* monoclinic HfO2 (P21/c), Y on Hf's site next to interstitial H, charge -1, spin 1/2, about C1 symmetry, nucleus: Hf with 7 O at 2.05 to 2.24 Å, 3.54 Å from the atom with the most spin: r2SCAN on HSE06 geometries (remark: hardly checked against measurements for such a metal; this charge is never the stable one; the orbital term is left out, and may be large; the isotropic part lacks core polarization) isotropic hyperfine coupling constant of ¹⁷⁷Hf 11.2 MHz, ¹⁷⁷Hf anisotropic hyperfine parameter b (A∥ = a + 2b) -0.38 MHz